Simulation summary

crystal & symmetry & case & theory & remark & lowest principal component of the activation elastic dipole tensor, transition state minus the orientation average of the ground state (positive if the crystal expands) [eV] & intermediate principal value of the saddle-point elastic dipole tensor relative to the orientation-averaged ground state (positive = expansive) [eV] & largest principal value of the saddle-point elastic dipole tensor relative to the orientationally averaged ground-state dipole tensor (positive for lattice expansion) [eV] \\
\hline
rhombohedral LaAlO3 & R-3c & As migration by the interstitial mechanism, path: the lowest for long-range travel, charge +3 & r²SCAN & rough, as the host's stress is far from linear; an unconfirmed saddle; not checked against measurements & -9.3 & -4.8 & 12.9 \\
B4 ZnO & - & diffusion of interstitial Au, path: the lowest for long-range travel, charge +1 & HSE06 & a rival form or path lies close; not checked against measurements & -2.5 & -0.2 & 2.2 \\
alpha-Ta & - & diffusion of the In$_{Ta}$-V$_{Ta}$ complex, path: the lowest for long-range travel & GGA-PBEsol & a rival form or path lies close; this method missed its lab check & -4.0 & 2.5 & 2.6 \\
α-quartz GeO2 & P3121 & Br migration by the interstitial mechanism, path: the lowest for long-range travel along one line, charge -1 & r²SCAN & a rival form or path lies close; not checked against measurements & -0.8 & 2.0 & 5.3 \\
ZB GaAs & - & diffusion of interstitial vanadium, path: the lowest for long-range travel, charge +2 & HSE06 & the same calculation in r2SCAN missed its lab check & 2.1 & 5.6 & 6.5 \\
fcc Ni & - & diffusion of the Si$_{Ni}$-V$_{Ni}$ complex, path: the lowest for long-range travel & RPBE & a rival form or path lies close; this method missed its lab check & -0.7 & 0.2 & 6.8 \\
zinc-blende InP & F-43m & He migration by the interstitial mechanism, path: the lowest for long-range travel, charge 0 & GGA-PBEsol & a rival form or path lies close; the same calculation in r2SCAN missed its lab check & -1.6 & 2.3 & 2.3 \\
Ag & Fm-3m & V migration by the vacancy mechanism, path: the lowest for long-range travel, on Ag's site, paired with a vacancy of Ag & RPBE & a rival form or path lies close; the same calculation in PBEsol missed its lab check & -1.2 & 0.2 & 4.5 \\
zinc-blende ZnS & F-43m & Mn migration by the interstitial mechanism, path: the lowest for long-range travel, charge +2 & GGA-PBEsol & not checked against measurements & -0.9 & 2.1 & 2.1 \\
Si2N2O & Cmc21 & Hf migration by the interstitial mechanism, path: the lowest for long-range travel along one line, charge +2 & HSE06 & the supercell may bias an open shell's anisotropy; not checked against measurements & -2.1 & 4.3 & 8.0 \\
zinc-blende GaSb & - & diffusion of interstitial Cl, path: the lowest for long-range travel, charge -1 & GGA-PBEsol & a rival form or path lies close; not checked against measurements & -9.3 & 4.5 & 4.5 \\
CaF$_2$ & Fm-3m & diffusion of interstitial Pt, path: the lowest for long-range travel, charge 0 & r²SCAN & a rival form or path lies close; not checked against measurements & -5.4 & 1.2 & 2.6 \\
CuAu-I ordered InGaAs2 & P-4m2 & Au migration by the interstitial mechanism, an ordered alloy, path: the lowest for long-range travel within one plane, charge +1 & HSE06 & a rival form or path lies close; not checked against measurements & -7.9 & -2.7 & 3.1 \\
theta-Al2O3 & C2/m & Ta migration by the interstitial mechanism, path: the lowest for long-range travel along one line, charge +2 & r²SCAN & a rival form or path lies close; the supercell may bias an open shell's anisotropy; not checked against measurements & -4.9 & 0.2 & 4.3 \\
wurtzite BeO & P63mc & In migration by the interstitial mechanism, path: the lowest for long-range travel, charge +1 & r²SCAN & a rival form or path lies close; not checked against measurements & -3.1 & 2.2 & 18.1 \\
ZrSiO$_4$ & I4$_1$/amd & diffusion of interstitial Ge, path: the lowest for long-range travel along one line, charge 0 & GGA-PBEsol & a rival form or path lies close; not checked against measurements & -4.3 & 2.8 & 4.2 \\